- rhombohedral Ba₂AuGa [R3m]: r2SCAN+rVV10 average net Bader charge per Ba atom 0.87 e, average net Bader charge per Au atom -1.30 e, average net Bader charge per Ga atom -0.44 e